r2SCAN+rVV10 gives Rh5Pt (Cmmm, no. 65) a density of states within about 0.2 eV of the Fermi level of 1.356 states/eV per atom.
GGA-PBEsol predicts that BaSrRh2O6 (P3m1, no. 156) has a density of states within about 0.2 eV of the Fermi level of 0.570 states/eV per atom.
PBEsol+D3 gives Mg2SnSiN4 (I-4, no. 82) (-1.5% (001) biaxial strain) a computed band gap of 2.24 eV.
GGA-PBEsol predicts that ScAl3B2N6 (P3m1) (at 10 GPa) has a hole mass (harmonic mean over directions) of 0.893 m_e.
r2SCAN+rVV10 gives Ge6PbSe8 (R-3) a density of 5.456 g/cm³, a mean distance to the nearest neighbour of 2.543 Å, a lattice constant a of 9.616 Å, a lattice constant c of 14.54 Å and a mean distance from the Pb site to its 6 nearest neighbours of 3.046 Å.
HSE gives antifluorite magnesium methanide (-0.75% (001) biaxial strain) a computed smallest direct gap of 2.457 eV, a hole mass (harmonic mean over directions) of 0.634 m_e, an energy relative to the unstrained cell of 1.432 meV/atom and a mean in-plane stress, positive in tension of -2.359 GPa.
PET-OMat-S (machine-learned potential) gives In3Ga2P4As (I-4m2) a volume of 24.7 Å³/atom.
DFT-LDA gives HfWSe4 (P2/m, no. 10) (remark: doubtful: it includes the strain energy of another functional's geometry) an energy of formation of -0.75 eV/atom.